{"formula": "monoclinic Ta2PdS6", "sg": "C2/m", "case": "isolated sheet, 1 layer", "xc": "PBEsol", "remark": "doubtful: the k-mesh, or the interpolation on it, may be too coarse", "DOS within ~0.2 eV of EF [states/eV per atom]": 0.157}